DFT results

B2GP-PLYP-D3(BJ)//ωB97X-D3(BJ) run on reaction TaCl₄I(g) + e⁻ → TaCl₄⁺(g) + I(g) + 2e⁻ (remark: not checked against measurements) finished: minimum energy thermochemically required for the reaction at 0 K = 9.43 eV
DFT (r2SCAN) run on hexagonal La2O3 [P-3m1], P migration by the interstitial mechanism, path: the lowest for long-range travel within one plane, charge -1 (remark: a rival form or path lies close; not checked against measurements) finished: energy barrier to migration with the cell volume changed hydrostatically by -1.5% = 1.136 eV, energy barrier to migration with the cell volume changed hydrostatically by +1.5% = 1.126 eV, diffusion barrier at -2% equibiaxial strain in the (001) plane = 0.863 eV, diffusion barrier at +2% equibiaxial strain in the (001) plane = 1.386 eV, Em under [100] uniaxial stress at -1% strain (most favourable orientation) = 0.981 eV, Em under [100] uniaxial stress at +1% strain (most favourable orientation) = 1.085 eV
r²SCAN+rVV10 run on a free-standing (211) film of 5 cation layers cut from antipolar orthorhombic (Pbca) Hf0.5Zr0.5O2, indexed on a 10.0 × 5.2 × 5.1 Å cell, Hf and Zr in alternate planes, bare (remark: not checked against measurements; the k-mesh can miss a band edge) finished: ionization energy (IE) on the side with the higher vacuum energy = 7.07 eV, ionization potential (IP) at the face with the lower vacuum level = 7.02 eV, electron affinity χ on the side with the higher vacuum level = 2.99 eV, electron affinity Eea of the termination with the lower vacuum energy = 2.94 eV, theoretical band gap (counting any surface states) = 4.1 eV
rev-vdW-DF2 run on the reaction Ir(cyclo[CCHCHCHCH])(cod)* → Ir(cod)* + cyclo[CCHCHCHCH]* on Ir(111), cod: 1,5-cyclooctadiene (remark: the saddle has no imaginary mode on a rigid slab) finished: stretched Ir-C bond length in the TS geometry (bond breaking) = 2.81 angstrom, net Bader charge on the adsorbate in the activated complex = 0.07 e, ZPE correction to the forward barrier = -0.06 eV
rev-vdW-DF2 run on loss of one H atom from adsorbed NH₃ to the Ru(0001) surface, leaving NH₂* and H*, at a CH precoverage of 9.8 per nm², slab cell with a surface area of 1.02 nm² (remark: not checked against measurements) finished: reaction energy E_rxn, non-interacting separate adsorbates = -0.10 eV
r²SCAN on r²SCAN+rVV10 geometries run on non-crystalline InGaZnO₄ carrying 6.9 OH per nm² of surface, Mo atom (bonded to 2 O and 2 Cl, and to 2 O of the surface) of intact adsorbed MoO2Cl2, adsorption density 0.86 nm⁻² (remark: one small patch, and a learned potential made the glass; the surface is metastable, as it has a lower form; partly dissociated, with a bond stretched by over 18%; at best metastable, as a reacted form is lower; a bond of the surface opens; less sure, as electrons probably drifted into a level that the hole pulls down) finished: q_Bader(Mo) with the core hole (hole charge included) = 2.29 e, ΔN_Bader of the adsorbate (core-hole state minus ground state, overestimates charge transfer) = 0.59
PBEsol ΔSCF on HSE06 geometries run on SiO2 on Si(111), O atom (bonded to 2 Si at 1.60 to 1.61 Å with an angle of 149°; 5.5 Å into the amorphous SiO2 from the interface) in a stack (remark: atoms' shifts narrowly missed their lab check; one small model of the interface) finished: ΔEB(O 1s) referenced to the average line position inside the a-SiO₂ layer = -0.07 eV, initial-state (IS) term of the O 1s core-level shift (CLS) with the mean line inside the amorphous SiO₂ taken as zero = -0.02 eV, electronic relaxation contribution to the O 1s BE shift from the average over interior oxygen atoms of the amorphous SiO₂ = -0.05 eV
RPBE ΔSCF on r²SCAN+rVV10 geometries run on clean (110) surface of RuAl, Cl atom (bonded to Hf, and to Ru of the surface; one of 4 alike) of intact adsorbed HfCl4, adsorption density 1.00 nm⁻² (remark: its lab check passed, but had no case like this; at best metastable, as a reacted form is lower) finished: Cl 2p3/2 XPS peak position on a Fermi-referenced binding-energy scale calibrated with one measured line = 198.74 eV
harmonic transition-state theory on optB88-vdW//rev-vdW-DF2 run on surface reaction CH₃CNHCH₂* → CH₃CNCH₂* + H* on the Ni-terminated δ-Ni₂Si(100) surface (axes b < a < c) (remark: the same calculation in rev-vdW-DF2 missed its lab check on barriers) finished: log10 of the rate constant of the forward reaction in s⁻¹ at 200 °C = -0.2, log10 of the rate constant of the forward reaction in s⁻¹ at 300 °C = 2.1, log10 of the rate constant of the forward reaction in s⁻¹ at 400 °C = 3.7, log10(k_rev/s⁻¹) at 300 °C, per site at unit coverages = 3.1
rev-vdW-DF2 run on stack of two identically oriented MoS₂ monolayers gliding from the AbA BcB to the AbA CaC arrangement, in-plane lattice strained +4% along both axes, site letters run upward, cations lowercase and anions uppercase (remark: not checked against measurements; sensitive to the choice of valence shells) finished: binding energy per area between adjacent layers = 22.06 meV/Å^2, sliding barrier ΔE = 18.83 meV per unit cell, areal sliding energy barrier = 2.009 meV/Å^2, peak interlayer shear stress τ_max = 536 MPa
hybrid DFT (HSE06) run on B2 RuGa [Pm-3m] (remark: not checked against measurements; this method has a lower state, which isn't used) finished: ballistic conductance per unit area across the (001) plane = 1.15 ×10¹⁵ S/m², ballistic conductance per unit area across the (110) plane = 1.22 ×10¹⁵ S/m², ballistic conductance per unit area across the (111) plane = 1.25 ×10¹⁵ S/m², orientation-averaged ballistic conductance per unit area = 1.21 ×10¹⁵ S/m²
PBE0-D3(BJ) run on gaseous AlH2Et finished: dipole moment μ = 0.78 D, E_HOMO = -7.54 eV, theoretical HOMO-LUMO separation = 6.20 eV, zero-point energy (ZPE) = 202.0 kJ mol⁻¹, standard absolute molar entropy, 298 K = 305 J/(mol K), harmonic IR peak position of the most intense band = 1898 1/cm
DFT (r2SCAN) run on TaN [P-6m2], WC-type structure, in shear on (0001) along [2-1-10], other stresses relaxed finished: minimum phonon frequency over q-points commensurate with a small supercell at a shear strain of 14% (excluding acoustic modes at Γ, imaginary given as negative) = 3.81 THz
r²SCAN-D4//PBE0-D3(BJ) run on gas-phase reaction Cu(acac)(NMe3) → Cu(acac) + NMe3, acac: acetylacetonato (remark: this method missed its lab check) finished: BDE_298 = 134.6 kJ mol⁻¹
r²SCAN-D4//ωB97X-D3(BJ) run on the gas-phase dissociative electron attachment e⁻ + IrBr(CO) → IrBr⁻ + CO (remark: not checked against measurements; a ground state's spin is unsure) finished: minimum energy thermochemically required for the reaction at 0 K = 0.87 eV
ωB97X-D3(BJ) run on gaseous CrOF2, name: difluorooxochromium finished: Hirshfeld partial charge on chromium = 0.86 e, Hirshfeld partial charge on oxygen = -0.28 e, per-atom F Hirshfeld charge = -0.29 e, Hirshfeld spin on Cr = 2.11, Hirshfeld spin on O = -0.22, integrated spin density on each F atom (Hirshfeld partitioning) = 0.06
optB88-vdW on rev-vdW-DF2 geometries run on pristine (110) facet of Ta, ordered monolayer of the thiol C10H5F17S (R-SH → RS* + ½ H2, R = 1H,1H,2H,2H-perfluorodecyl), areal density 2.61 nm⁻², 1-molecule supercell (remark: not checked against measurements; noisy by about 0.05 eV) finished: bare-substrate work function = 4.99 eV
ωB97M-V//ωB97X-D3(BJ) run on gaseous CH3CH2CH(CH3)NH (remark: not checked against measurements) finished: IP_ad (cation rearranges during geometry optimization) = 4.68 eV
DFT (r2SCAN) run on amorphous InGaZnO_x (In/Ga/Zn molar ratio 3/1/2), Zn atom (bonded to 4 O; 3.01 Å from the defect) at interstitial H (charge -1; as H on metal; nearest metals Zn at 1.7 Å, In at 1.9 Å, In at 2.8 Å, Zn at 3.0 Å and Zn at 3.2 Å) (remark: such values missed their lab check; a learned potential made the glass; usually not the lowest form at this charge; includes a lasting rearrangement of the glass) finished: ⁶⁷Zn quadrupolar coupling constant C_Q = -13.8 MHz, asymmetry ηQ of the quadrupole coupling tensor = 0.28
r²SCAN+rVV10//rev-vdW-DF2 run on MoO₂F* dissociation to MoO₂* + F* on O/Mo(110) with 10.7 O atoms/nm², slab cell with a surface area of 1.12 nm² (remark: the same calculation in rev-vdW-DF2 missed its lab check on clean surfaces' barriers; the layer rearranges into a higher form than its reference, and a lower one may exist; the layer has a lower arrangement that the search missed; the barrier may be too high, as the path starts above the reactants' lowest state; the surface itself rearranges) finished: activation energy (Ea) relative to the adsorbed reactant state = 2.25 eV, Ea of the reverse step, with the products adsorbed apart as the reference = 1.13 eV
DD-PBE0 on HSE06 geometries run on diamond cubic Si, silicon self-interstitial, charge +1, spin 1/2, about C3v symmetry, nucleus: Si with 6 Si at 2.41 to 2.53 Å, part of the defect and with the most spin (remark: this charge is never the stable one; the isotropic part lacks core polarization) finished: ²⁹Si isotropic hyperfine coupling constant = -65.7 MHz, axial component b of the ²⁹Si hyperfine tensor (A∥ = a + 2b) = -25.7 MHz
DFT-PBEsol run on Hf₀.₇₅Zr₀.₂₅O₂ in the monoclinic P21/c structure with 4.69% O-site vacancies, uncompensated, relaxed lattice parameters and positions (zero stress), one Hf₂₄Zr₈O₆₁ SQS, no configurational averaging (remark: not checked against measurements) finished: pseudocubic lattice parameter, shortest axis = 5.095 angstrom, intermediate pseudocubic lattice constant = 5.190 angstrom, longest edge of the pseudocubic cell = 5.246 angstrom
CCSD(T)//ωB97X-D3(BJ) run on gaseous Ga(iPr), name: isopropylgallium (remark: not checked against measurements) finished: IE_ad = 7.16 eV
rev-vdW-DF2//r²SCAN+rVV10 run on non-crystalline HfO₂ with 6.7 surface OH groups per square nanometer, trichloro(cyclopentadienyl)hafnium adsorbed on a full inhibitor layer of bis(dimethylamino)dimethylsilane (bound by SiMe2(NMe2)2 + H* → SiC4H12N* + C2H7N; 1.7 per nm²), less one molecule per cell,, in-plane cell area 1.19 nm² (remark: not checked against measurements; includes a rearrangement of the surface; one patch of a glass that a learned potential made) finished: ΔE_ads for the molecularly adsorbed state (negative = stable) = -0.98 eV